Calculated properties

| Formula | Space group | System | Theory | Remark | Result |
|---|---|---|---|---|---|
| antifluorite magnesium methanide | - | (111) facet, 18.8 Å thick layer | DFT (PBEsol) | - | surface energy 1.0 J/m2 |
| ZnBeGe2N4 | I-4, No. 82 | Sn_Ge (site 2 of 2), 1 out of 10 | hybrid DFT (HSE06) | - | calculated widest gap near the Fermi level 3.587 eV; calculated gap between filled and empty levels 3.587 eV |
| InAlPSb | P3m1 | (11-20) surface, 10.6 Å film | PET-OMAD-S (machine-learned potential) | - | surface energy 0.4 J/m2 |
| Ti4HfC2N3 | R3m, No. 160 | Va_C[0] (next to 6 Ti), 40 atoms per supercell, pure elements as reference | DFT (PBEsol) | - | formation energy 1.0 eV |
| Pt9YMg2 | P4/mmm, No. 123 | - | DFT (r2SCAN) | - | density of states within about 0.4 eV of the Fermi level 0.735 states/eV per atom |
| PbGe2Br6 | R-3m, No. 166 | - | r2SCAN+rVV10 | - | lattice constant a 4.101 Å; lattice constant c 57.35 Å |
| Al4Cr2Zr | I4/mmm, No. 139 | (101) facet, 7.9 Å thick layer | DFT (r2SCAN) | - | surface energy 1.8 J/m2 |
| Cu5Zr | P6/mmm, No. 191 | Va_Cu[0] (8-fold site), 36-atom simulation cell | TM | - | density of states within about 0.4 eV of the Fermi level 0.656 states/eV per atom |
| Cd4MnS4Se | I-4 | - | DFT (r2SCAN) | - | lattice constant a 9.278 Å; lattice constant c 5.863 Å |
| Zn10S2TeSe7 | P1 | far pair | Stillinger-Weber (force field) | doubtful: the cell, or its vacuum, may be too small for this result | interaction energy of the pair (negative for attraction) -0.034 eV |
| Ba2MgCu3Sb4 | C222 | - | DFT-LDA | - | density of states within about 0.4 eV of the Fermi level 0.174 states/eV per atom |
| CuGeAsS | R3m, No. 160 | (11-20) facet, 7.6 Å thick layer | hybrid DFT (HSE06) | - | ionization potential 5.6 eV |
| V4NiGa | Cmmm | (100) surface, 7.8 Å film | r2SCAN+SOC | - | density of states within about 0.2 eV of the Fermi level 0.973 states/eV per atom |
| SnNi2BaSb | P4/nmm, No. 129 | - | DFT (r2SCAN) | - | volume 22 Å³/atom |
| Sn3Se4 | R-3m, No. 166 | isolated sheet, 2 ML | rVV10 | - | work function 5.4 eV |
| Al3In4As6Sb | Cm, No. 8 | Pb_In (site 1 of 4), 1 out of 12 | DFT (r2SCAN) | - | substitution energy 1.5 eV |